Simulation summary

Calculations on VClBr$_{3}$ (Pmn2$_{1}$, #31) (at a pressure of 1.5 GPa) with r2SCAN+D3(BJ) (remark: doubtful: the run may have ended in a false, metastable or unconverged electronic or spin state) yield a density of electronic states g(E) within roughly 0.2 eV on either side of the Fermi level of 0.850 states/eV per atom and a maximum local spin moment of 1.132 Bohr magnetons. Calculations on LaPtGe$_{2}$ (Cmcm, #63) with PBEsol yield a density of electronic states g(E) within roughly 0.2 eV on either side of the Fermi level of 0.367 states/eV per atom. With HSE06, we obtain for NbWMo$_{2}$Rh$_{2}$ (Imm2, #44) a density of electronic states g(E) within roughly 0.2 eV on either side of the Fermi level of 0.608 states/eV per atom. Calculations on In$_{3}$AuAl$_{3}$Ge$_{2}$ (P$\bar{6}$2m, #189) (+2.4% (10$\bar{1}$0) biaxial strain) with r2SCAN+SOC yield a density of electronic states g(E) within roughly 0.2 eV on either side of the Fermi level of 0.351 states/eV per atom. Calculations on CaYSe$_{2}$ (P4/mmm, #123) with PBEsol yield a density of electronic states g(E) within roughly 0.2 eV on either side of the Fermi level of 0.309 states/eV per atom, an average electron speed at the Fermi level of 7.731 10⁵ m/s, a G$_{Hill}$ of 42.58 GPa, a Hill-averaged Young's modulus of 106.2 GPa, an energy relative to the R$\bar{3}$m phase of 3.82 meV atom⁻¹ and a Poisson's ratio (Voigt–Reuss–Hill average) of 0.247. With LAK, we obtain for HfNb$_{3}$Si$_{2}$Ge$_{2}$ (Pm, #6) a density of electronic states g(E) within roughly 0.2 eV on either side of the Fermi level of 0.500 states/eV per atom. With r2SCAN, we obtain for HfNi$_{3}$ (Pmmn, #59) a density of electronic states g(E) within roughly 0.2 eV on either side of the Fermi level of 0.441 states/eV per atom, a G$_{Hill}$ of 75.65 GPa, a Hill-averaged Young's modulus of 200.9 GPa, a Poisson's ratio (Voigt–Reuss–Hill average) of 0.328, a v$_{L}$ (polycrystal) of 5.048 km s⁻¹ and a speed of sound (shear waves, polycrystal) of 2.555 km s⁻¹. Calculations on IrAg7 (Fm-3m) with r2SCAN yield a density of electronic states g(E) within roughly 0.2 eV on either side of the Fermi level of 0.363 states/eV per atom, a G$_{Hill}$ of 35.28 GPa, a Hill-averaged Young's modulus of 96.87 GPa, a C11 of 151.6 GPa, a C12 of 114.8 GPa and a C44 of 54.43 GPa. With TM, we obtain for VNi (P4/mmm, #123) (-1% strain applied along the [001] axis) a density of electronic states g(E) within roughly 0.2 eV on either side of the Fermi level of 0.947 states/eV per atom, an average electron speed at the Fermi level of 3.617 10⁵ m/s, a strain energy E$_{s}$ of 1.257 meV atom⁻¹ and a uniaxial tensile stress (negative in compression) of -2.913 GPa. Calculations on CoNi (R$\bar{3}$m, #166) with WC yield a density of electronic states g(E) within roughly 0.2 eV on either side of the Fermi level of 1.072 states/eV per atom, an average electron speed at the Fermi level of 3.486 10⁵ m/s, a degree of spin polarisation around E$_{F}$ of -70.14 % and a maximum local spin moment of 1.657 Bohr magnetons. As measured, CoNi (Fm-3m) has an ordered moment of 1.8 μB (for Co, neutron diffraction). Calculations on In (Pm$\bar{3}$n, #223) with PBEsol yield a density of electronic states g(E) within roughly 0.2 eV on either side of the Fermi level of 0.512 states/eV per atom. Calculations on ZrTaAu8 (P4/m) with r2SCAN yield a density of electronic states g(E) within roughly 0.2 eV on either side of the Fermi level of 0.543 states/eV per atom. Calculations on V3Te4 (C2/m) with r2SCAN yield a density of electronic states g(E) within roughly 0.2 eV on either side of the Fermi level of 0.548 states/eV per atom, a degree of spin polarisation around E$_{F}$ of 15.11 % and a maximum local spin moment of 2.216 Bohr magnetons. With vdW-DF-cx, we obtain for B19 TiPd (Pmma) (-3.6% uniaxial strain along [100]) a density of electronic states g(E) within roughly 0.2 eV on either side of the Fermi level of 1.205 states/eV per atom and an average electron speed at the Fermi level of 2.783 10⁵ m/s. With r2SCAN, we obtain for SrNiCuSi (P63mc) (+1.6% uniaxial strain along [11-20]) a density of electronic states g(E) within roughly 0.2 eV on either side of the Fermi level of 0.417 states/eV per atom, a strain energy E$_{s}$ of 1.951 meV atom⁻¹ and a uniaxial tensile stress (negative in compression) of 2.303 GPa. With r2SCAN, we obtain for Cr$_{2}$Mn$_{3}$Al (P4/mmm, #123) (+0.75% (100) biaxial strain) a density of electronic states g(E) within roughly 0.2 eV on either side of the Fermi level of 0.508 states/eV per atom, a strain energy E$_{s}$ of 1.956 meV atom⁻¹ and a direction-averaged in-plane stress σ$_{ip}$ (positive for tension) of 3.784 GPa. With PBEsol, we obtain for LaIrGa$_{2}$ (Cmcm, #63) a density of electronic states g(E) within roughly 0.2 eV on either side of the Fermi level of 0.657 states/eV per atom, a G$_{Hill}$ of 25.43 GPa, a Hill-averaged Young's modulus of 70.55 GPa, a Poisson's ratio (Voigt–Reuss–Hill average) of 0.387, a v$_{L}$ (polycrystal) of 3.792 km s⁻¹ and a speed of sound (shear waves, polycrystal) of 1.629 km s⁻¹. With LDA, we obtain for Fe$_{2}$Al$_{3}$ (P$\bar{3}$m1, #164) (lattice parameters set to Fe$_{2}$Ga$_{3}$ values) a density of electronic states g(E) within roughly 0.2 eV on either side of the Fermi level of 1.171 states/eV per atom, a degree of spin polarisation around E$_{F}$ of -41.31 % and a maximum local spin moment of 1.225 Bohr magnetons. Calculations on Sc$_{2}$FeCo$_{3}$ (R$\bar{3}$m, #166) with PBEsol+SOC yield a density of electronic states g(E) within roughly 0.2 eV on either side of the Fermi level of 1.177 states/eV per atom, a maximum local spin moment of 1.843 Bohr magnetons and a largest orbital moment magnitude on any atom of 0.041 Bohr magnetons. Calculations on Ni$_{2}$O$_{3}$ (Cmcm, #63) with AM05 yield a density of electronic states g(E) within roughly 0.2 eV on either side of the Fermi level of 0.519 states/eV per atom, a degree of spin polarisation around E$_{F}$ of -16.51 % and a maximum local spin moment of 1.345 Bohr magnetons. Calculations on Ca$_{2}$Ni$_{2}$O$_{5}$ (P4/mmm, #123) (+3.6% (110) biaxial strain) with SCAN yield a density of electronic states g(E) within roughly 0.2 eV on either side of the Fermi level of 0.135 states/eV per atom. Calculations on Ba5AuZn4 (P4/mmm) with HSE06 yield a density of electronic states g(E) within roughly 0.2 eV on either side of the Fermi level of 0.802 states/eV per atom, a G$_{Hill}$ of 12.97 GPa, a Hill-averaged Young's modulus of 32.52 GPa, a C11 of 35.89 GPa, a C12 of 15.19 GPa and a C13 of 15.25 GPa. With PBEsol, we obtain for RhNiCu$_{3}$Al$_{5}$ (P4mm, #99) (under biaxial strain of +2% in the (100) plane, other dimensions fixed) a density of electronic states g(E) within roughly 0.2 eV on either side of the Fermi level of 0.321 states/eV per atom, a strain energy E$_{s}$ of 9.899 meV atom⁻¹ and a direction-averaged in-plane stress σ$_{ip}$ (positive for tension) of 5.837 GPa. Calculations on Sr$_{4}$CaCd (P4/mmm, #123) with r2SCAN yield a density of electronic states g(E) within roughly 0.2 eV on either side of the Fermi level of 1.168 states/eV per atom, a G$_{Hill}$ of 7.84 GPa, a Hill-averaged Young's modulus of 20.17 GPa, a C11 of 27.47 GPa, a C12 of 7.45 GPa and a C13 of 12.94 GPa. Calculations on CdSc$_{2}$Ni (P4/mmm, #123) with r2SCAN yield a density of electronic states g(E) within roughly 0.2 eV on either side of the Fermi level of 0.669 states/eV per atom and an average electron speed at the Fermi level of 4.605 10⁵ m/s. Calculations on PtTe$_{2}$ (P6$_{3}$/mmc, #194) with v2-sregTM yield a density of electronic states g(E) within roughly 0.2 eV on either side of the Fermi level of 0.442 states/eV per atom. With WC, we obtain for URhAl (P-62m) a density of electronic states g(E) within roughly 0.2 eV on either side of the Fermi level of 1.643 states/eV per atom, a degree of spin polarisation around E$_{F}$ of 49.06 % and a maximum local spin moment of 1.609 Bohr magnetons. Experimentally, it has an ordered moment of 0.94 μB (ZrNiAl type, for U, polarized neutron diffraction). With LDA (VWN), we obtain for Nb$_{2}$RuPd$_{3}$Si$_{4}$ (P$\bar{4}$m2, #115) (at a pressure of 15 GPa) a density of electronic states g(E) within roughly 0.2 eV on either side of the Fermi level of 0.523 states/eV per atom. Calculations on Zr$_{4}$CN (Cmmm, #65) with PBEsol yield a density of electronic states g(E) within roughly 0.2 eV on either side of the Fermi level of 0.637 states/eV per atom. With HSE06, we obtain for VPt$_{2}$Se$_{5}$Te (P3m1, #156) a density of electronic states g(E) within roughly 0.2 eV on either side of the Fermi level of 0.195 states/eV per atom, a degree of spin polarisation around E$_{F}$ of 24.78 % and a maximum local spin moment of 1.906 Bohr magnetons. With v2-sregTM, we obtain for Co$_{2}$ZrSi$_{2}$ (I4/mmm, #139) (+1.5% (100) biaxial strain) a density of electronic states g(E) within roughly 0.2 eV on either side of the Fermi level of 0.474 states/eV per atom. Calculations on ZrSeTe (C2/m, #12) with optB88-vdW yield a density of electronic states g(E) within roughly 0.2 eV on either side of the Fermi level of 0.171 states/eV per atom.